First-principles data

[r2SCAN] monoclinic N3 Nb2 S3 Sc4 (C2/c): Drude plasma frequency = 2.37 eV, square root of the mean-square Fermi velocity = 3.05 ×10⁵ m/s, resistivity–mean free path product (ρλ) = 28.8 ×10⁻¹⁶ Ω m², min. plasma freq. = 1.52 eV, Drude plasma energy (maximum over directions) = 2.85 eV, ρλ product along the best axis = 20.2 ×10⁻¹⁶ Ω m²